Computed values

cubic ReTl$_2$I$_6$ [Fm$\bar{3}$m, No. 225]; r²SCAN+rVV10; volume: 37.4 Å³/atom
CoAlB [Cmcm]; r2SCAN meta-GGA; volume: 10.1 Å³/atom